Simulation summary

DFT (r2SCAN) predicts that Ag₃MgF₆ (P2₁/c) has a Curie Weiss temperature of 5.2 K. DFT (r2SCAN) predicts that CaMnPH (P4/nmm) has a Curie Weiss temperature of -3590 K.